Simulation summary

formula & case & theory & remark & lower limit of log10 of the uptake rate on TiN(100) over that on Al2O3 (350 °C) & upper limit of log10 of the uptake rate on TiN(100) over that on Al2O3 (350 °C) \\
\hline
bare TiN(100) versus amorphous Al$_{2}$O$_{3}$ with 7.2 OH per nm² & initial uptake of bis(tert-butylimido)bis(dimethylamido)molybdenum after the inhibitor butanal (100 Pa; a layer with a one-molecule gap in each cell wherever it stays), precursor at 10 Pa & transition-state theory on optB88-vdW//r2SCAN+rVV10 (no better than guessing on published processes) & r2SCAN+rVV10 missed its lab check on sticking probabilities; first steps on ideal surfaces, not a film's selectivity; one patch of a glass that a learned potential made; the limits are for a further step that takes 1 s or no time; the slab has a lower form; this approach missed its lab check on selectivity; uptake on Al2O3 is rough; uptake on TiN(100) is rough & -23.7 & -21.3 \\